Calculated properties

Task: estimate the r2SCAN+rVV10 result for Zn-Zr co-doped wurtzite GaN with 8.33% Zn and 8.33% Zr on the cation sites ((0001) epitaxial film, -2% biaxial strain, alloy modeled by one Ga₄₀Zn₄Zr₄N₄₈ SQS) (remark: not checked against measurements).
Answer: kt² 1.8 %

Q: What does DFT (r2SCAN) give for wurtzite Al0.75Sc0.25N with Ti on 12.5% of the cation sites and compensating vacancies on 4.17% of the cation sites (stress-free, one quasi-random Al28Sc12Ti6N48 cell) (remark: the same calculation in r2SCAN+rVV10 missed its lab check; functionals disagree widely)?
A: The kt² is 33.5 %.

Task: estimate the DFT (PBEsol) result for Ca-Zr co-doped wurtzite AlN with 8.33% Ca and 8.33% Zr on the cation sites ((0001) epitaxial film, +2% biaxial strain, alloy modeled by one Al₄₀Ca₄Zr₄N₄₈ SQS) (remark: the same calculation in r2SCAN+rVV10 missed its lab check).
Answer: kt² 18.7 %

Q: What does DFT (PBEsol) give for Zn-Si co-doped wurtzite AlN with 16.7% Zn and 16.7% Si on the cation sites ((0001) epitaxial film, 0% biaxial strain, alloy modeled by one Al₃₂Zn₈Si₈N₄₈ SQS) (remark: the same calculation in r2SCAN+rVV10 missed its lab check)?
A: The kt² is 4.6 %.

Q: What does hybrid DFT (HSE06) give for Sc-substituted wurtzite GaN (16.7% cation-site substitution) (0 GPa, Ga₄₀Sc₈N₄₈ quasirandom supercell, single configuration) (remark: not checked against measurements)?
A: The kt² is 4.2 %.

Task: estimate the DFT (PBEsol) result for w-ZnO with 12.5% In and 6.25% compensating vacancies on the cation sublattice (0 GPa, Zn₃₉In₆O₄₈ quasirandom supercell, single configuration) (remark: not checked against measurements; the gap is narrow, which makes responses unsure).
Answer: kt² 10.1 %

Q: What does DFT (r2SCAN) give for wz-AlN containing Mg and Zr at overall cation-site fractions of 12.5% and 12.5%, with the dopants arranged in unbroken columns along [0001] (supercell of Al₃₆Mg₆Zr₆N₄₈, σij = 0 for all components) (remark: the same calculation in r2SCAN+rVV10 missed its lab check)?
A: The kt² is 10.5 %.

Q: What does r2SCAN+rVV10 give for Gd-substituted wurtzite GaN (33.3% cation-site substitution) ((0001) epitaxial film, -1% biaxial strain, alloy modeled by one Ga₃₂Gd₁₆N₄₈ SQS) (remark: not checked against measurements)?
A: The kt² is 5.5 %.

Q: What does DFT (PBEsol) give for Lu-substituted wurtzite AlN (41.7% cation-site substitution) (0 GPa, Al₂₈Lu₂₀N₄₈ quasirandom supercell, single configuration) (remark: the same calculation in r2SCAN+rVV10 missed its lab check)?
A: The kt² is 21.1 %.

Task: estimate the r2SCAN+rVV10 result for Mg-Zr co-doped wurtzite AlN with 16.7% Mg and 16.7% Zr on the cation sites (0 GPa, Al₃₂Mg₈Zr₈N₄₈ quasirandom supercell, single configuration) (remark: this method missed its lab check).
Answer: kt² 17.5 %

Task: estimate the DFT-LDA result for Lu-substituted wurtzite GaN (8.33% cation-site substitution) ((0001) epitaxial film, -3% biaxial strain, alloy modeled by one Ga₄₄Lu₄N₄₈ SQS) (remark: not checked against measurements).
Answer: kt² 0.7 %

Task: estimate the r2SCAN+rVV10 result for Sc-substituted wurtzite GaN (8.33% cation-site substitution) ((0001) epitaxial film, +3% biaxial strain, alloy modeled by one Ga₄₄Sc₄N₄₈ SQS) (remark: not checked against measurements).
Answer: kt² 7.0 %

Q: What does hybrid DFT (HSE06) give for Ga-Y co-doped wurtzite AlN with 8.33% Ga and 8.33% Y on the cation sites (0 GPa, Al₄₀Ga₄Y₄N₄₈ quasirandom supercell, single configuration) (remark: the same calculation in r2SCAN+rVV10 missed its lab check)?
A: The kt² is 7.8 %.

Q: What does r2SCAN+rVV10 give for w-Al₀.₆₇Sc₀.₃₃N with 6.25% Si and 2.08% compensating vacancies on the cation sublattice (0 GPa, Al₂₈Sc₁₆Si₃N₄₈ quasirandom supercell, single configuration) (remark: this method missed its lab check)?
A: The kt² is 19.5 %.

Q: What does DFT (PBEsol) give for wurtzite AlN with B on 8.33% of the cation sites ((0001) film at 0% biaxial strain, one quasi-random Al44B4N48 cell) (remark: the same calculation in r2SCAN+rVV10 missed its lab check)?
A: The kt² is 6.5 %.

Q: What does r2SCAN+rVV10 give for Ca-Hf co-doped wurtzite AlN with 4.17% Ca and 4.17% Hf on the cation sites (0 GPa, Al₄₄Ca₂Hf₂N₄₈ quasirandom supercell, single configuration) (remark: this method missed its lab check)?
A: The kt² is 9.2 %.

Task: estimate the DFT (PBEsol) result for In-substituted wurtzite AlN (8.33% cation-site substitution) ((0001) epitaxial film, 0% biaxial strain, alloy modeled by one Al₄₄In₄N₄₈ SQS) (remark: the same calculation in r2SCAN+rVV10 missed its lab check).
Answer: kt² 6.7 %

Q: What does DFT-LDA give for wurtzite Al0.83Sc0.17N with Y on 2.08% of the cation sites (stress-free, one quasi-random Al39Sc8YN48 cell) (remark: the same calculation in r2SCAN+rVV10 missed its lab check)?
A: The kt² is 14.6 %.

Q: What does r2SCAN+rVV10 give for w-Al₀.₇₅Sc₀.₂₅N with 6.25% Hf and 2.08% compensating vacancies on the cation sublattice (0 GPa, Al₃₂Sc₁₂Hf₃N₄₈ quasirandom supercell, single configuration) (remark: this method missed its lab check)?
A: The kt² is 20.3 %.

Q: What does DFT-LDA give for wurtzite Al0.75Sc0.25N with Ga on 16.7% of the cation sites (stress-free, one quasi-random Al28Sc12Ga8N48 cell) (remark: the same calculation in r2SCAN+rVV10 missed its lab check)?
A: The kt² is 15.0 %.

Task: estimate the DFT (r2SCAN) result for Sr-Si co-doped wurtzite GaN with 8.33% Sr and 8.33% Si on the cation sites (0 GPa, Ga₄₀Sr₄Si₄N₄₈ quasirandom supercell, single configuration) (remark: not checked against measurements).
Answer: kt² 2.2 %

Task: estimate the DFT-LDA result for wurtzite GaN with Zn on 8.33% of the cation sites and Nb on 4.17% of the cation sites (stress-free, one quasi-random Ga42Zn4Nb2N48 cell) (remark: not checked against measurements).
Answer: kt² 2.1 %

Q: What does DFT (PBEsol) give for wurtzite ZnO with Mg on 4.17% of the cation sites (stress-free, one quasi-random Zn46Mg2O48 cell) (remark: not checked against measurements)?
A: The kt² is 7.4 %.

Q: What does DFT (r2SCAN) give for wurtzite Al0.75Sc0.25N with Zr on 12.5% of the cation sites and compensating vacancies on 4.17% of the cation sites (stress-free, one quasi-random Al28Sc12Zr6N48 cell) (remark: the same calculation in r2SCAN+rVV10 missed its lab check)?
A: The kt² is 21.3 %.

Task: estimate the DFT-LDA result for wurtzite AlN with Zn on 12.5% of the cation sites and Si on 12.5% of the cation sites (stress-free, one quasi-random Al36Zn6Si6N48 cell) (remark: the same calculation in r2SCAN+rVV10 missed its lab check).
Answer: kt² 5.6 %

Task: estimate the DFT (r2SCAN) result for Al-substituted wurtzite Ga₀.₇₅Sc₀.₂₅N (50% cation-site substitution) (0 GPa, Al₂₄Sc₁₂Ga₁₂N₄₈ quasirandom supercell, single configuration) (remark: not checked against measurements).
Answer: kt² 11.6 %

Task: estimate the r2SCAN+rVV10 result for Ca-substituted wurtzite ZnO (8.33% cation-site substitution) ((0001) epitaxial film, +2% biaxial strain, alloy modeled by one Zn₄₄Ca₄O₄₈ SQS) (remark: not checked against measurements).
Answer: kt² 19.4 %

Q: What does DFT-LDA give for Mg-substituted wurtzite ZnO (33.3% cation-site substitution) ((0001) epitaxial film, +1% biaxial strain, alloy modeled by one Zn₃₂Mg₁₆O₄₈ SQS) (remark: not checked against measurements)?
A: The kt² is 15.9 %.

Task: estimate the DFT (r2SCAN) result for Ga-substituted wurtzite Al₀.₇₅Sc₀.₂₅N (8.33% cation-site substitution) ((0001) epitaxial film, -1% biaxial strain, alloy modeled by one Al₃₂Sc₁₂Ga₄N₄₈ SQS) (remark: the same calculation in r2SCAN+rVV10 missed its lab check).
Answer: kt² 9.7 %

Task: estimate the hybrid DFT (HSE06) result for Be-Ge co-doped wurtzite AlN with 16.7% Be and 16.7% Ge on the cation sites (0 GPa, Al₃₂Be₈Ge₈N₄₈ quasirandom supercell, single configuration) (remark: the same calculation in r2SCAN+rVV10 missed its lab check).
Answer: kt² 4.0 %

Task: estimate the hybrid DFT (HSE06) result for Y-substituted wurtzite AlN (4.17% cation-site substitution) (0 GPa, Al₄₆Y₂N₄₈ quasirandom supercell, single configuration) (remark: the same calculation in r2SCAN+rVV10 missed its lab check).
Answer: kt² 8.0 %

Task: estimate the DFT (PBEsol) result for wurtzite AlN with B on 8.33% of the cation sites and La on 8.33% of the cation sites (stress-free, one quasi-random Al40B4La4N48 cell) (remark: the same calculation in r2SCAN+rVV10 missed its lab check).
Answer: kt² 8.5 %